KEuHfNbO6 [P4/nmm] | SevenNet-0 (machine-learned potential) | mean atomic volume 14 Å^3/atom